First-principles data

We ran DFT-r2SCAN on CaNi6Sb4 (P-6m2) and found that its mean atoms-in-molecules (AIM) charge on Ca is 1.35 e, its mean atoms-in-molecules (AIM) charge on Ni is -0.13 e and its mean atoms-in-molecules (AIM) charge on Sb is -0.14 e.
We ran DFT-r2SCAN on the Lu-Ru-Hg compound Lu3Ru2Hg (P4/mmm, tetragonal) and found that its mean atoms-in-molecules (AIM) charge on Lu is 1.46 e, its mean atoms-in-molecules (AIM) charge on Ru is -1.64 e and its mean atoms-in-molecules (AIM) charge on Hg is -1.10 e.
When the Ti-Al-Sn compound Ti5AlSn2 (I4/mcm, tetragonal) is calculated with DFT-r2SCAN, the mean atoms-in-molecules (AIM) charge on Ti is 0.93 e, the mean atoms-in-molecules (AIM) charge on Al is -1.23 e and the mean atoms-in-molecules (AIM) charge on Sn is -1.70 e.
We ran DFT-r2SCAN on RaSi2O2N2 (Pbcn) and found that its mean atoms-in-molecules (AIM) charge on Ra is 1.65 e, its mean atoms-in-molecules (AIM) charge on Si is 3.22 e, its mean atoms-in-molecules (AIM) charge on O is -1.63 e and its mean atoms-in-molecules (AIM) charge on N is -2.41 e.
We ran DFT-r2SCAN on MgMn2Pt3 (P4/mmm) and found that its mean atoms-in-molecules (AIM) charge on Mg is 1.61 e, its mean atoms-in-molecules (AIM) charge on Mn is 0.98 e and its mean atoms-in-molecules (AIM) charge on Pt is -1.19 e.
When Ba2Pt4Sb3As (P-4m2) is calculated with DFT-r2SCAN, the mean atoms-in-molecules (AIM) charge on Ba is 1.31 e, the mean atoms-in-molecules (AIM) charge on Pt is -0.89 e, the mean atoms-in-molecules (AIM) charge on Sb is 0.34 e and the mean atoms-in-molecules (AIM) charge on As is -0.08 e.
When the Y-Ir-Au compound Y5IrAu4 (P4/mmm, tetragonal) is calculated with DFT-r2SCAN, the mean atoms-in-molecules (AIM) charge on Y is 1.73 e, the mean atoms-in-molecules (AIM) charge on Ir is -1.94 e and the mean atoms-in-molecules (AIM) charge on Au is -1.67 e.
When CaRu3O12 (calcium ruthenium oxide) (R3c, rhombohedral) is calculated with DFT-r2SCAN, the mean atoms-in-molecules (AIM) charge on Ca is 1.68 e, the mean atoms-in-molecules (AIM) charge on Ru is 2.35 e and the mean atoms-in-molecules (AIM) charge on O is -0.73 e.
We ran DFT-r2SCAN on Mg5ZnN4 (magnesium zinc nitride) (Pmmn, orthorhombic) and found that its mean atoms-in-molecules (AIM) charge on Mg is 1.66 e, its mean atoms-in-molecules (AIM) charge on Zn is 0.90 e and its mean atoms-in-molecules (AIM) charge on N is -2.30 e.
We ran DFT-r2SCAN on Mn2FeCo2IrAl2 (P-4m2, tetragonal) and found that its mean atoms-in-molecules (AIM) charge on Mn is 0.56 e, its mean atoms-in-molecules (AIM) charge on Fe is -1.06 e, its mean atoms-in-molecules (AIM) charge on Co is -0.69 e, its mean atoms-in-molecules (AIM) charge on Ir is -2.46 e and its mean atoms-in-molecules (AIM) charge on Al is 1.89 e.
When ZnPd2AuO6 (Cmmm) is calculated with DFT-r2SCAN, the mean atoms-in-molecules (AIM) charge on Zn is 1.38 e, the mean atoms-in-molecules (AIM) charge on Pd is 1.40 e, the mean atoms-in-molecules (AIM) charge on Au is 1.18 e and the mean atoms-in-molecules (AIM) charge on O is -0.89 e.
We ran DFT-r2SCAN on NaCr3V2Se8 (sodium chromium vanadium selenide) (C2/m, monoclinic) and found that its mean atoms-in-molecules (AIM) charge on Na is 0.90 e, its mean atoms-in-molecules (AIM) charge on Cr is 1.26 e, its mean atoms-in-molecules (AIM) charge on V is 1.36 e and its mean atoms-in-molecules (AIM) charge on Se is -0.92 e.
When Mg2Rh12B7 (magnesium rhodium boride) (P-6, hexagonal) is calculated with DFT-r2SCAN, the mean atoms-in-molecules (AIM) charge on Mg is 1.64 e, the mean atoms-in-molecules (AIM) charge on Rh is -0.34 e and the mean atoms-in-molecules (AIM) charge on B is 0.11 e.
When AsPoBr (P3m1, trigonal) is calculated with r2SCAN+rVV10, the mean atoms-in-molecules (AIM) charge on As is 0.23 e, the mean atoms-in-molecules (AIM) charge on Po is 0.29 e and the mean atoms-in-molecules (AIM) charge on Br is -0.52 e.
We ran DFT-r2SCAN on the Zr-Co-Au compound Zr3Co2Au3 (P-62m, hexagonal) and found that its mean atoms-in-molecules (AIM) charge on Zr is 1.62 e, its mean atoms-in-molecules (AIM) charge on Co is -0.95 e and its mean atoms-in-molecules (AIM) charge on Au is -0.99 e.
We ran DFT-r2SCAN on GaAl2P3 (gallium aluminum phosphide) (Cc, monoclinic) and found that its mean atoms-in-molecules (AIM) charge on Ga is 0.92 e, its mean atoms-in-molecules (AIM) charge on Al is 2.19 e and its mean atoms-in-molecules (AIM) charge on P is -1.76 e.